CsBrCl2 (R-3m)
functional: r2SCAN+rVV10
pressure dependence of the mean index of refraction d⟨n⟩/dP: 47.98 10⁻³ per GPa
stress-optical constant C_max: 48.2 per TPa
maximum acousto-optic figure of merit M2 for longitudinal waves: 97.62 10⁻¹⁵ s³/kg
maximum Brillouin figure of merit n⁷p²/(ρv): 1101.5 10⁻⁹ m² s/kg

cubic Li₃VSe₄ (P4̄3m)
functional: DFT-r2SCAN
mean atomic volume: 29 Å³/atom

orthorhombic Li₃Au₂I₅ (C222)
functional: r2SCAN+rVV10
mean atomic volume: 34 Å³/atom

trigonal BiPd₂Te₃ (P3m1)
functional: r2SCAN+rVV10
mean atomic volume: 25 Å³/atom

Zr2SeS2 (C2/m)
functional: DFT-r2SCAN
formation energy per atom: -1.8 eV atom⁻¹

tetragonal LiMgHg₅ (P4/mmm), wavelength: 250, thickness: 10
functional: DFT-PBEsol
b* value: 1
chroma in the L*a*b* color space: 1
solar absorptance of a flat surface: 20 %
light transmittance τv of a layer of thickness 10 nm under daylight illumination: 22 %
width of the energy window where the principal components of Re ε differ in sign: 0.00 eV
250 nm reflectivity contrast between light polarizations: 4 points

hexagonal LiNbB₄ (P6/mmm)
functional: DFT-r2SCAN
net magnetization: 0.0 Bohr magnetons per atom

orthorhombic CrSeI (Pmmn)
functional: r2SCAN+rVV10
effective mass of electrons: 0.71 mₑ